{"formula": "trigonal intermetallic IrCu₂", "sg": "P3̄m1", "case": "(0001) plane strained biaxially by -4.5%", "xc": "SCAN", "calculated energy gap [eV]": 0.0}
{"formula": "monoclinic intermetallic TaW₃Ag", "sg": "Cm", "xc": "LDA (VWN)", "density of states N(E) averaged over approximately EF ± 0.2 eV [states/eV per atom]": 0.642}
{"formula": "LaNbN2Br2", "sg": "Pmm2", "xc": "PBE+D3(BJ)", "formation energy per atom [eV/atom]": -1.4}
{"formula": "vacancy-ordered double perovskite cesium hexachlorostannate", "case": "(001) plane strained biaxially by +1%", "xc": "PET-OMAD-S+D3(BJ) (machine-learned potential)", "softest optical mode frequency at q = 0 (negative if unstable) [cm⁻¹]": 52.40}
{"formula": "Sn₄SeS₇", "case": "free-standing 2D crystal", "xc": "r²SCAN", "remark": "doubtful", "E_vac − E_CBM [eV]": 5.1}
{"formula": "TaWCo6", "sg": "P-6m2", "case": "+0.75% biaxial strain in the (0001) plane", "xc": "LDA", "density of states N(E) averaged over approximately EF ± 0.2 eV [states/eV per atom]": 0.944, "E_strained − E_unstrained [meV atom⁻¹]": 2.332, "⟨σ∥⟩ (tension positive) [GPa]": 4.488}
{"formula": "ScAlN2", "sg": "R-3m", "xc": "PET-OMAD-S+D3(BJ) (machine-learned potential)", "formation energy per atom [eV/atom]": -1.8}
{"formula": "monoclinic niobium tantalum oxide (NbTa₃O₈)", "sg": "Cm", "xc": "r²SCAN", "average volume per atom [A^3/atom]": 13}
{"formula": "rock-salt NdSe", "sg": "Fm-3m", "xc": "HSE06", "calculated energy gap [eV]": 0.0, "experimental value": "band gap 0 eV (NaCl type, metallic, no gap)"}
{"formula": "orthorhombic SnO₂ (tin dioxide)", "sg": "C222₁", "xc": "PBEsol", "softest optical mode frequency at q = 0 (negative if unstable) [cm⁻¹]": -67.48}
{"formula": "corundum-type V2O3", "sg": "R-3c", "case": "no spin", "xc": "WC", "remark": "doubtful: it includes the strain energy of another functional's geometry", "total energy referenced to the ferromagnetically initialised calculation [meV per V atom]": 82.69}
{"formula": "cubic perovskite strontium stannate", "case": "-2% uniaxial strain parallel to [111]", "xc": "TPSS", "electron effective mass [m0]": 0.20}